Computed values

ZnRh2Ge (Fm-3m), (110) surface plane, 8.4 Å thick / DFT-PBEsol / near-Fermi-level density of states (DOS, window half-width ≈ 0.2 eV): 0.511 states/eV per atom
NiIr4 (R-3m), (10-11) surface plane, 7.0 Å thick / r²SCAN+rVV10 / near-Fermi-level density of states (DOS, window half-width ≈ 0.2 eV): 1.349 states/eV per atom